| Compound | System | Functional | Remark | Quadrupole coupling C_Q of ¹⁷O [MHz] | Field-gradient asymmetry η |
|---|---|---|---|---|---|
| low-density amorphous InGaZnO4 (4.75 g/cm³) | O atom (bonded to 1 In and 3 Zn; 2.96 Å from the defect) at interstitial H (charge -1; as H on metal; nearest metals Zn at 1.7 Å, In at 1.8 Å, Zn at 2.9 Å, In at 3.2 Å and Ga at 3.3 Å) | r2SCAN | such values missed their lab check; a learned potential made the glass; usually not the lowest form at this charge | -2.70 | 0.43 |